Calculated properties

Calculations on MgCdAgCu (F222) with HSE06 hybrid DFT yield a calculated band gap of 0.00 eV.